| formula | symmetry | system | method | typical dNN(Ti–Ti) [Å] | typical nearest-neighbor distance from Ti to Sc [Å] | typical nearest-neighbor distance from Ti to Al [Å] | typical dNN(Sc–Sc) [Å] | typical nearest-neighbor distance from Sc to Al [Å] | typical dNN(Al–Al) [Å] |
|---|---|---|---|---|---|---|---|---|---|
| Al3Sc | Pm-3m | randomly placed Ti atoms on Sc sites, 5.8 per 100 lattice sites, or 23% of the Sc sites | PBEsol | 4.05 | 4.03 | 2.81 | 4.02 | 2.85 | 2.83 |